Task: estimate the r2SCAN result for monoclinic Mo1 Ni5 Ta1 W1 (Cm).
Answer: lowest optical phonon at the zone centre (negative if imaginary) 60.84 cm⁻¹

Task: estimate the PBEsol result for monoclinic Cu1 Nb1 O3 (P21/c) (+1.6% biaxial strain in (100), no Poisson relaxation).
Answer: onset of strong absorption (10 per μm) 1.495 eV, reflectance at 589 nm 35.62 %, refractive index at 589 nm 3.172, extinction coefficient at 589 nm 1.517, refractive index at 193 nm 1.825 and extinction coefficient at 193 nm 1.436

Task: estimate the PBEsol+DMFT result for monoclinic Se4 Te2 V3 (Cm).
Answer: largest lasting moment of a d shell in the paramagnet 0.573 μB, largest instantaneous moment of a d shell 1.963 μB and mass enhancement of the quasiparticles 1.446

Task: estimate the r2SCAN result for orthorhombic Ge4 La3 Rh4 (Immm) (biaxial ε∥ = +1.5%, (001) plane).
Answer: longest distance from Ge to its first shell of neighbours 2.507 Å and strain normal to the (001) plane -1.419 %

Task: estimate the r2SCAN result for La8Bi2Te4SeS (C2/m).
Answer: mean distance from the Bi site to its 6 nearest neighbours 3.220 Å

Q: What does r2SCAN0 give for monoclinic As3 Sb1 Te6 (P21/m) (biaxial ε∥ = +2.4%, (001) plane)?
A: The theoretical band gap is 1.43 eV.

Q: What does HSE06+D3 give for CO2 (Pbcn) (at 1.5 GPa) (remark: doubtful: two programs disagree under rVV10)?
A: The lattice constant a is 4.644 Å and the change in volume is -13.34 %.

Task: estimate the HSE06+D3 result for triclinic C4H20B4Cl2N2O6 (P-1) (+0.8% [010] uniaxial strain).
Answer: theoretical band gap 5.41 eV

Q: What does MACE-MPA-0 (machine-learned potential) give for rhombohedral Ge2 S1 Te1 (R3m) (biaxial ε∥ = -0.75%, (0001) plane) (remark: doubtful: it relaxed to a cell whose proportions differ from the given one's by over 8%)?
A: The volume is 24.8 Å³ per atom.

Task: estimate the LDA+U result for triclinic C20H8F2Mn2O8S2 (P-1) (remark: doubtful).
Answer: electron effective mass 7.11 electron masses

Task: estimate the HSE06 result for rhombohedral Ge11 Si2 Sn1 (R3m) (under 6 GPa pressure).
Answer: theoretical smallest direct gap 0.584 eV

Q: What does MACE-MPA-0 (machine-learned potential) give for CrRh3 (Pm-3m) (-2% biaxial strain in the (001) plane)?
A: The energy relative to the unstrained cell is 17.13 meV/atom and the mean in-plane stress, positive in tension is -10.20 GPa.

Q: What does HSE06 give for tetragonal Cr1 Ir6 Zr1 (P4/mmm)?
A: The density of states within about 0.2 eV of the Fermi level is 0.540 states/eV per atom, the spin polarisation near the Fermi level is 11.89 % and the largest spin moment on one atom is 2.882 μB.

Task: estimate the PBEsol result for orthorhombic Bi1 Br2 Pb4 Sb1 (Imma).
Answer: volume 32.6 Å³ per atom

Task: estimate the PBEsol+DMFT result for monoclinic Nb2 Pd1 Se6 (C2/m).
Answer: largest lasting moment of a d shell in the paramagnet 0.040 μB, largest instantaneous moment of a d shell 1.673 μB and mass enhancement of the quasiparticles 1.075

Q: What does EAM (force field) give for hexagonal Pd2 Pt7 (P-62m)?
A: The lowest optical phonon at the zone centre (negative if imaginary) is 41.49 cm⁻¹.